DFT results

Formula  Case  Theory  Remark  Isotropic ¹⁷⁷Hf hyperfine coupling a [MHz]  Axial ¹⁷⁷Hf hyperfine coupling b (A∥ = a + 2b) [MHz]
baddeleyite-type HfO2  Y_Hf–S_O pair, charge 0, spin 1/2, on the O site with 3 Hf at a mean 2.08 Å, about C1 symmetry, nucleus: Hf with 6 O at 2.05 to 2.24 Å and 1 S at 2.44 Å, 2.44 Å from the atom with the most spin  DD-PBE0 on HSE06 geometries  this charge is never the stable one; the isotropic part lacks core polarization  7.19  2.90